Relaxed structures from a DFT study of these cases, among others:
- the reaction H(surface) + HCl(g) → Cl(surface) + H2(g) on 4H-SiC(000-1), with one H on each top C atom, after replacing 1.0 H per nm² by Cl
- the reaction H(surface) + 1/2 Cl2(g) → Cl(surface) + 1/2 H2(g) on 4H-SiC(000-1), with one H on each top C atom, after replacing 1.0 H per nm² by Cl
- the removal of one surface atom as Si(g) on 4H-SiC(000-1), with one H on each top C atom
- the reaction H(surface) + HCl(g) → Cl(surface) + H2(g) on 4H-SiC(000-1), with one H on each top C atom, after replacing 3.1 H per nm² by Cl
- the reaction H(surface) + 1/2 Cl2(g) → Cl(surface) + 1/2 H2(g) on 4H-SiC(000-1), with one H on each top C atom, after replacing 3.1 H per nm² by Cl
- the reaction H(surface) + HCl(g) → Cl(surface) + H2(g) on 4H-SiC(000-1), with one H on each top C atom, after replacing 6.1 H per nm² by Cl
- the reaction H(surface) + 1/2 Cl2(g) → Cl(surface) + 1/2 H2(g) on 4H-SiC(000-1), with one H on each top C atom, after replacing 6.1 H per nm² by Cl
- the removal of one surface atom as SiCl4(g) on 4H-SiC(000-1), with one H on each top C atom, after replacing 6.1 H per nm² by Cl

They can include metastable forms and reference structures, such as a clean host or a free molecule. Learned potentials proposed many of the starting structures, and made any amorphous part.

The surface at one coverage (C48ClH23Si48), relaxed in r2SCAN+rVV10 with the first 36 atoms held:
120
Lattice="10.6518 0 0 -5.3259 9.2248 0 0 0 30" pbc="T T F"
H 0 0 2
H 5.326 0 2
H 2.663 1.537 2
H 7.989 1.537 2
H 0 3.075 2
H 5.326 3.075 2
H -2.663 4.612 2
H 2.663 4.612 2
H 0 6.15 2
H 5.326 6.15 2
H -2.663 7.687 2
H 2.663 7.687 2
Si 0 0 3.491
Si 5.326 0 3.491
Si 2.663 1.537 3.491
Si 7.989 1.537 3.491
Si 0 3.075 3.491
Si 5.326 3.075 3.491
Si -2.663 4.612 3.491
Si 2.663 4.612 3.491
Si 0 6.15 3.491
Si 5.326 6.15 3.491
Si -2.663 7.687 3.491
Si 2.663 7.687 3.491
C 3.551 0 4.114
C 8.877 0 4.114
C 0.888 1.537 4.114
C 6.214 1.537 4.114
C -1.775 3.075 4.114
C 3.551 3.075 4.114
C 0.888 4.612 4.114
C 6.213 4.612 4.114
C -1.775 6.15 4.114
C 3.551 6.15 4.114
C -4.438 7.687 4.114
C 0.888 7.687 4.114
Si 3.551 0 6.005
Si 8.876 0 6.005
Si 0.887 1.538 6.005
Si 6.214 1.538 6.005
Si -1.776 3.075 6.005
Si 3.551 3.075 6.005
Si 0.887 4.613 6.005
Si 6.214 4.613 6.005
Si -1.775 6.15 6.005
Si 3.551 6.15 6.005
Si -4.439 7.687 6.005
Si 0.888 7.687 6.005
C 0 0 6.639
C 5.326 0 6.639
C 2.663 1.538 6.638
C 7.989 1.538 6.639
C 0 3.075 6.639
C 5.326 3.075 6.639
C -2.663 4.612 6.639
C 2.663 4.612 6.639
C 0 6.15 6.639
C 5.326 6.15 6.639
C -2.663 7.687 6.639
C 2.663 7.687 6.639
Si 10.649 0 8.522
Si 2.663 1.538 8.52
Si 7.988 1.538 8.524
Si -0.003 3.075 8.522
Si 5.327 3.077 8.522
Si -2.663 4.612 8.524
Si 2.664 4.615 8.522
Si 0 6.15 8.524
Si 5.326 6.15 8.524
Si -2.662 7.685 8.522
Si 2.663 7.687 8.524
Si 0.001 9.222 8.522
C 1.775 0 9.149
C 4.437 1.537 9.149
C 1.775 3.074 9.149
C 7.101 0 9.153
C -0.888 1.537 9.153
C 7.101 3.075 9.153
C -0.888 4.612 9.153
C 4.438 4.612 9.153
C -3.551 6.15 9.153
C 1.775 6.15 9.153
C -0.888 7.687 9.153
C 4.438 7.687 9.153
Si 7.102 0 11.045
Si -0.887 1.537 11.045
Si 4.46 1.537 11.036
Si 1.764 3.094 11.037
Si 7.102 3.075 11.045
Si -0.889 4.613 11.045
Si 4.437 4.611 11.045
Si 7.1 6.148 11.045
Si 1.774 6.151 11.045
Si -0.889 7.688 11.045
Si 4.437 7.686 11.045
Si -3.562 9.206 11.037
C 5.326 0 11.64
C 10.651 -0.001 11.64
C 2.662 1.537 11.614
C 7.99 1.537 11.639
C -0.001 3.075 11.64
C 5.326 3.075 11.64
C -2.663 4.612 11.64
C 2.662 4.613 11.64
C 5.325 6.149 11.639
C -0.001 6.151 11.639
C -2.664 7.686 11.64
C 2.663 7.687 11.64
H 0.009 -0.001 12.74
H 5.321 0.008 12.74
H 7.99 1.537 12.74
H 0.009 3.075 12.74
H 5.32 3.066 12.74
H -2.663 4.612 12.741
H 2.658 4.604 12.74
H 5.324 6.149 12.74
H -0.001 6.15 12.74
H -2.668 7.695 12.74
H 2.663 7.687 12.741
Cl 2.661 1.537 13.452

The surface at one coverage (C48Cl3H21Si48), relaxed in r2SCAN+rVV10 with the first 36 atoms held:
120
Lattice="10.6518 0 0 -5.3259 9.2248 0 0 0 30" pbc="T T F"
H 0 0 2
H 5.326 0 2
H 2.663 1.537 2
H 7.989 1.537 2
H 0 3.075 2
H 5.326 3.075 2
H -2.663 4.612 2
H 2.663 4.612 2
H 0 6.15 2
H 5.326 6.15 2
H -2.663 7.687 2
H 2.663 7.687 2
Si 0 0 3.491
Si 5.326 0 3.491
Si 2.663 1.537 3.491
Si 7.989 1.537 3.491
Si 0 3.075 3.491
Si 5.326 3.075 3.491
Si -2.663 4.612 3.491
Si 2.663 4.612 3.491
Si 0 6.15 3.491
Si 5.326 6.15 3.491
Si -2.663 7.687 3.491
Si 2.663 7.687 3.491
C 3.551 0 4.114
C 8.877 0 4.114
C 0.888 1.537 4.114
C 6.214 1.537 4.114
C -1.775 3.075 4.114
C 3.551 3.075 4.114
C 0.888 4.612 4.114
C 6.213 4.612 4.114
C -1.775 6.15 4.114
C 3.551 6.15 4.114
C -4.438 7.687 4.114
C 0.888 7.687 4.114
Si 3.55 0 6.005
Si 8.876 0 6.005
Si 0.888 1.537 6.005
Si 6.213 1.538 6.005
Si -1.776 3.075 6.005
Si 3.551 3.075 6.005
Si 0.888 4.612 6.005
Si 6.213 4.612 6.005
Si -1.775 6.15 6.005
Si 3.55 6.15 6.005
Si -4.438 7.687 6.005
Si 0.888 7.687 6.005
C 0 0 6.639
C 5.326 0 6.639
C 2.663 1.537 6.639
C 7.989 1.538 6.639
C 0 3.075 6.639
C 5.326 3.075 6.639
C -2.663 4.612 6.639
C 2.663 4.612 6.639
C 0 6.15 6.639
C 5.326 6.15 6.639
C -2.663 7.687 6.639
C 2.663 7.687 6.639
Si 0.002 0 8.523
Si 5.326 0 8.522
Si 2.661 1.535 8.523
Si 7.987 1.54 8.523
Si 0 3.075 8.522
Si 5.328 3.075 8.523
Si 2.661 4.615 8.523
Si 7.987 4.61 8.523
Si 0.002 6.15 8.523
Si 5.326 6.15 8.522
Si -2.665 7.689 8.523
Si 2.661 7.685 8.523
C 1.775 0 9.154
C 7.1 0 9.15
C -0.888 1.538 9.15
C 4.438 1.537 9.15
C 1.774 3.075 9.15
C 7.101 3.075 9.154
C -0.888 4.612 9.15
C 4.438 4.613 9.15
C -3.552 6.15 9.15
C 1.775 6.15 9.154
C -0.888 7.688 9.15
C 4.438 7.687 9.15
Si 7.12 0 11.041
Si 9.754 1.521 11.041
Si 4.428 1.554 11.041
Si 1.794 3.075 11.041
Si -0.898 4.629 11.041
Si 4.428 4.596 11.041
Si -3.532 6.15 11.041
Si -0.898 7.67 11.041
Si 4.428 7.704 11.041
Si 1.775 0 11.051
Si 7.101 3.075 11.051
Si 1.775 6.15 11.051
C 0 0 11.643
C 5.325 0 11.617
C 2.662 1.537 11.643
C 7.988 1.538 11.643
C 0 3.075 11.617
C 5.326 3.075 11.643
C 2.662 4.613 11.643
C 7.988 4.612 11.643
C 0 6.15 11.643
C 5.325 6.15 11.617
C -2.664 7.688 11.643
C 2.662 7.686 11.643
H 10.642 -0.001 12.742
H 2.667 1.545 12.742
H 7.993 1.53 12.742
H 5.316 3.074 12.742
H -2.659 4.62 12.742
H 2.667 4.604 12.742
H -0.01 6.149 12.742
H -2.659 7.679 12.742
H 2.667 7.695 12.742
Cl 5.324 0 13.45
Cl -0.002 3.075 13.45
Cl 5.324 6.15 13.45

The surface at one coverage (C48Cl6H18Si48), relaxed in r2SCAN+rVV10 with the first 36 atoms held:
120
Lattice="10.6518 0 0 -5.3259 9.2248 0 0 0 30" pbc="T T F"
H 0 0 2
H 5.326 0 2
H 2.663 1.537 2
H 7.989 1.537 2
H 0 3.075 2
H 5.326 3.075 2
H -2.663 4.612 2
H 2.663 4.612 2
H 0 6.15 2
H 5.326 6.15 2
H -2.663 7.687 2
H 2.663 7.687 2
Si 0 0 3.491
Si 5.326 0 3.491
Si 2.663 1.537 3.491
Si 7.989 1.537 3.491
Si 0 3.075 3.491
Si 5.326 3.075 3.491
Si -2.663 4.612 3.491
Si 2.663 4.612 3.491
Si 0 6.15 3.491
Si 5.326 6.15 3.491
Si -2.663 7.687 3.491
Si 2.663 7.687 3.491
C 3.551 0 4.114
C 8.877 0 4.114
C 0.888 1.537 4.114
C 6.214 1.537 4.114
C -1.775 3.075 4.114
C 3.551 3.075 4.114
C 0.888 4.612 4.114
C 6.213 4.612 4.114
C -1.775 6.15 4.114
C 3.551 6.15 4.114
C -4.438 7.687 4.114
C 0.888 7.687 4.114
Si 8.875 0.002 6.003
Si 0.887 1.54 6.003
Si 6.213 1.537 6.005
Si -1.777 3.077 6.009
Si 3.553 3.075 6.003
Si 0.888 4.612 6.005
Si 6.216 4.612 6.009
Si -1.777 6.148 6.009
Si 3.553 6.15 6.003
Si -4.439 7.688 6.005
Si 0.886 7.685 6.003
Si -1.777 9.223 6.003
C -0.002 0.003 6.632
C 2.663 1.538 6.63
C 7.987 1.541 6.642
C -0.002 3.078 6.642
C 5.33 3.075 6.642
C 2.666 4.612 6.632
C -0.002 6.147 6.642
C 5.33 6.15 6.642
C -2.665 7.684 6.642
C 2.663 7.687 6.63
C -0.002 9.222 6.632
C -2.663 4.612 6.657
Si -0.001 0.002 8.512
Si 2.663 1.538 8.509
Si 7.985 1.538 8.527
Si 0.001 3.078 8.527
Si 5.328 3.072 8.527
Si 2.664 4.612 8.512
Si 0.001 6.147 8.527
Si 5.328 6.152 8.527
Si -2.666 7.687 8.527
Si 2.663 7.687 8.509
Si -0.001 9.223 8.512
Si -2.663 4.612 8.551
C 1.772 0.002 9.133
C -0.889 1.54 9.15
C 4.437 1.534 9.133
C 1.779 3.076 9.133
C 4.441 4.612 9.15
C 1.779 6.149 9.133
C -0.889 7.685 9.15
C 4.437 7.691 9.133
C 1.772 9.222 9.133
C 7.099 3.072 9.184
C -0.884 4.612 9.185
C -3.553 6.153 9.184
Si 1.762 0.023 11.021
Si -0.876 1.516 11.041
Si 4.424 1.515 11.021
Si 1.801 3.075 11.021
Si 4.413 4.612 11.04
Si 1.801 6.15 11.021
Si -0.876 7.709 11.04
Si 4.425 7.71 11.021
Si 1.762 9.202 11.021
Si 7.104 3.081 11.091
Si -0.895 4.612 11.091
Si -3.548 6.144 11.091
C 5.329 0.006 11.63
C 2.663 1.537 11.612
C 7.99 1.512 11.636
C 0.021 3.061 11.637
C 5.302 3.064 11.636
C 2.655 4.612 11.63
C 0.021 6.164 11.637
C 5.302 6.161 11.636
C -2.662 7.713 11.636
C 2.663 7.687 11.612
C -5.323 9.219 11.63
C -2.664 4.612 11.701
H 5.331 0.01 12.727
H 2.662 1.537 12.708
H 2.65 4.612 12.727
H 2.663 7.687 12.708
H -5.32 9.214 12.727
H -2.664 4.612 12.801
Cl 7.992 1.309 13.451
Cl 0.196 2.957 13.451
Cl 5.125 2.964 13.451
Cl 0.196 6.268 13.451
Cl 5.125 6.261 13.451
Cl -2.66 7.916 13.451

The surface at one coverage (C48Cl9H15Si48), relaxed in r2SCAN+rVV10 with the first 36 atoms held:
120
Lattice="10.6518 0 0 -5.3259 9.2248 0 0 0 30" pbc="T T F"
H 0 0 2
H 5.326 0 2
H 2.663 1.537 2
H 7.989 1.537 2
H 0 3.075 2
H 5.326 3.075 2
H -2.663 4.612 2
H 2.663 4.612 2
H 0 6.15 2
H 5.326 6.15 2
H -2.663 7.687 2
H 2.663 7.687 2
Si 0 0 3.491
Si 5.326 0 3.491
Si 2.663 1.537 3.491
Si 7.989 1.537 3.491
Si 0 3.075 3.491
Si 5.326 3.075 3.491
Si -2.663 4.612 3.491
Si 2.663 4.612 3.491
Si 0 6.15 3.491
Si 5.326 6.15 3.491
Si -2.663 7.687 3.491
Si 2.663 7.687 3.491
C 3.551 0 4.114
C 8.877 0 4.114
C 0.888 1.537 4.114
C 6.214 1.537 4.114
C -1.775 3.075 4.114
C 3.551 3.075 4.114
C 0.888 4.612 4.114
C 6.213 4.612 4.114
C -1.775 6.15 4.114
C 3.551 6.15 4.114
C -4.438 7.687 4.114
C 0.888 7.687 4.114
Si 3.553 0 6.006
Si 8.875 0.001 6.005
Si 0.889 1.538 6.003
Si 6.213 1.536 6.009
Si 3.552 3.076 6.005
Si 8.876 3.073 6.006
Si 0.887 4.613 6.005
Si 6.214 4.61 6.005
Si -1.776 6.148 6.006
Si 3.55 6.151 6.003
Si -4.437 7.688 6.002
Si 0.886 7.687 6.007
C -0.001 0.001 6.629
C 2.666 1.539 6.636
C 7.986 1.538 6.647
C -0.001 3.075 6.638
C 5.327 3.072 6.644
C 2.663 4.614 6.633
C 7.989 4.609 6.641
C 5.327 6.148 6.629
C -0.003 6.15 6.643
C -2.66 7.687 6.636
C 2.66 7.689 6.637
C 5.327 -0.001 6.65
Si 5.329 0 8.539
Si 2.662 1.537 8.517
Si 7.989 1.539 8.534
Si 0 3.073 8.521
Si 5.325 3.074 8.53
Si -2.663 4.612 8.525
Si 2.662 4.614 8.513
Si 5.327 6.148 8.507
Si -0.002 6.151 8.528
Si -2.664 7.689 8.517
Si 2.665 7.686 8.52
Si 5.325 9.223 8.507
C 1.772 0.001 9.146
C 4.441 7.683 9.143
C 7.109 0 9.192
C 4.436 1.536 9.185
C 9.764 1.535 9.163
C 1.776 3.077 9.158
C 7.099 3.079 9.194
C -0.888 4.611 9.178
C 4.436 4.612 9.156
C -3.549 6.149 9.153
C 1.773 6.15 9.162
C -0.888 7.69 9.188
C 1.769 0.003 10.761
C 7.113 0.001 10.834
C -0.885 1.537 10.788
C 4.438 1.535 10.823
C 1.776 3.077 10.781
C 7.098 3.081 10.838
C -0.888 4.611 10.813
C 4.434 4.614 10.779
C -3.547 6.152 10.773
C 1.773 6.151 10.787
C -0.887 7.692 10.829
C 4.444 7.678 10.757
Si 3.517 0.003 11.432
Si 0.892 1.537 11.44
Si -1.766 3.064 11.436
Si 3.544 3.084 11.42
Si 0.896 4.611 11.42
Si 6.197 4.641 11.424
Si -1.785 6.15 11.431
Si 3.552 6.154 11.438
Si -4.437 7.689 11.425
Si 0.899 7.682 11.441
Si 3.592 9.204 11.422
Si 6.214 1.537 11.455
H 0.895 1.539 12.908
H 3.55 6.164 12.905
H -4.425 7.684 12.889
Cl 3.5 3.117 13.45
Cl 3.872 9.053 13.449
Cl 3.288 0.021 13.46
Cl 6.214 1.535 13.484
Cl -1.706 2.992 13.466
Cl 0.927 4.591 13.45
Cl 6.061 4.844 13.451
Cl -1.841 6.179 13.459
Cl 0.994 7.664 13.471

The surface at one coverage (C48Cl12H12Si48), relaxed in r2SCAN+rVV10 with the first 36 atoms held:
120
Lattice="10.6518 0 0 -5.3259 9.2248 0 0 0 30" pbc="T T F"
H 0 0 2
H 5.326 0 2
H 2.663 1.537 2
H 7.989 1.537 2
H 0 3.075 2
H 5.326 3.075 2
H -2.663 4.612 2
H 2.663 4.612 2
H 0 6.15 2
H 5.326 6.15 2
H -2.663 7.687 2
H 2.663 7.687 2
Si 0 0 3.491
Si 5.326 0 3.491
Si 2.663 1.537 3.491
Si 7.989 1.537 3.491
Si 0 3.075 3.491
Si 5.326 3.075 3.491
Si -2.663 4.612 3.491
Si 2.663 4.612 3.491
Si 0 6.15 3.491
Si 5.326 6.15 3.491
Si -2.663 7.687 3.491
Si 2.663 7.687 3.491
C 3.551 0 4.114
C 8.877 0 4.114
C 0.888 1.537 4.114
C 6.214 1.537 4.114
C -1.775 3.075 4.114
C 3.551 3.075 4.114
C 0.888 4.612 4.114
C 6.213 4.612 4.114
C -1.775 6.15 4.114
C 3.551 6.15 4.114
C -4.438 7.687 4.114
C 0.888 7.687 4.114
Si 3.551 0 6.005
Si 8.877 0 6.005
Si 0.888 1.537 6.005
Si 6.214 1.537 6.005
Si -1.775 3.075 6.005
Si 3.551 3.075 6.005
Si 0.888 4.612 6.005
Si 6.214 4.612 6.005
Si -1.775 6.15 6.005
Si 3.551 6.15 6.005
Si -4.438 7.687 6.005
Si 0.888 7.687 6.005
C 0 0 6.639
C 5.326 0 6.639
C 2.663 1.537 6.639
C 7.989 1.537 6.639
C 0 3.075 6.639
C 5.326 3.075 6.639
C -2.663 4.612 6.639
C 2.663 4.612 6.639
C 0 6.15 6.639
C 5.326 6.15 6.639
C -2.663 7.687 6.639
C 2.663 7.687 6.639
Si 0 0 8.522
Si 5.326 0 8.522
Si 2.663 1.537 8.522
Si 7.989 1.537 8.522
Si 0 3.075 8.521
Si 5.326 3.075 8.522
Si -2.663 4.612 8.522
Si 2.663 4.612 8.522
Si 0 6.15 8.522
Si 5.326 6.15 8.521
Si -2.663 7.687 8.522
Si 2.663 7.687 8.522
C 1.775 0 9.168
C 7.101 0 9.168
C -0.888 1.537 9.168
C 4.438 1.537 9.168
C 1.775 3.075 9.168
C 7.101 3.075 9.168
C -0.888 4.612 9.168
C 4.438 4.612 9.168
C -3.551 6.15 9.168
C 1.775 6.15 9.168
C -0.888 7.687 9.168
C 4.438 7.687 9.168
C 1.776 0 10.797
C 7.101 0 10.797
C -0.887 1.537 10.797
C 4.439 1.537 10.797
C 1.775 3.075 10.797
C 7.101 3.075 10.797
C -0.887 4.612 10.797
C 4.439 4.612 10.797
C -3.55 6.15 10.797
C 1.776 6.15 10.797
C -0.887 7.687 10.797
C 4.439 7.687 10.797
Si 3.551 0 11.432
Si 8.877 0 11.432
Si 0.888 1.537 11.432
Si 6.214 1.537 11.432
Si -1.775 3.075 11.432
Si 3.551 3.075 11.432
Si 0.888 4.612 11.432
Si 6.214 4.612 11.432
Si -1.775 6.15 11.432
Si 3.551 6.15 11.432
Si -4.438 7.687 11.432
Si 0.888 7.687 11.432
Cl 3.551 0 13.451
Cl 8.877 0 13.451
Cl 0.887 1.538 13.451
Cl 6.213 1.537 13.451
Cl -1.775 3.075 13.451
Cl 3.551 3.075 13.451
Cl 0.888 4.612 13.451
Cl 6.213 4.613 13.451
Cl -1.775 6.15 13.451
Cl 3.551 6.15 13.451
Cl -4.439 7.687 13.451
Cl 0.887 7.688 13.451
